Simulation summary

| formula | symmetry | case | theory | bulk modulus B<sub>0</sub> [GPa] | measured |
|---|---|---|---|---|---|
| InGaAlN<sub>3</sub> | Cm | - | SevenNet-0 (machine-learned potential) | 165 | - |
| W<sub>4</sub>Mo<sub>3</sub>N<sub>7</sub> | P3m1 | - | PET-OMat-S (machine-learned potential) | 352 | - |
| Ta2TiVGe4 | P2/m | - | PET-OMat-S (machine-learned potential) | 142 | - |
| tin monosulfide (SnS) | Fm-3m | fixed PbS cell | MACE-MPA-0 (machine-learned potential) | 39 | unstrained SnS (gamma): bulk modulus = 86 GPa |
| AlVO4 | Cmmm | - | MACE-MPA-0+D3(BJ) (machine-learned potential) | 207 | - |
| Al<sub>2</sub>CS | R3m | - | PET-OMAD-S (machine-learned potential) | 99 | - |
| niobium dioxide (NbO<sub>2</sub>) | Pa-3 | - | SevenNet-l3i5 (machine-learned potential) | 226 | NbO2 (tetragonal, I41/a): bulk modulus = 235.42 GPa (296 K, adiabatic, Hill average from single-crystal constants, ultrasonic pulse) |
| ordered Hf<sub>0.25</sub>Zr<sub>0.75</sub>N | Cmmm | - | DFT (PBEsol) | 274 | - |
| IrNiGeSi | Pmc2<sub>1</sub> | - | MACE-MPA-0 (machine-learned potential) | 169 | - |
| ordered CoAl<sub>0.5</sub>Ga<sub>0.5</sub> | Fm-3m | - | DFT (PBEsol) | 199 | - |
| Cs<sub>4</sub>GaVCl<sub>12</sub> | R-3m | - | SevenNet-0 (machine-learned potential) | 8 | - |
| PbZnTe2 | R-3m | - | DFT (PBE) | 46 | - |
| ScIn<sub>2</sub>AlO<sub>6</sub> | R3 | - | SevenNet-l3i5 (machine-learned potential) | 170 | - |
| Fe2PtNi | Pmmm | - | EAM (force field) | 167 | - |
| rhodium (Rh) | - | - | AM05 | 299 | bulk modulus = 270.4 GPa (298 K, isothermal) |
| Ti<sub>3</sub>Hf<sub>2</sub>C<sub>2</sub>N<sub>3</sub> | R3m | - | PET-OMat-S (machine-learned potential) | 251 | - |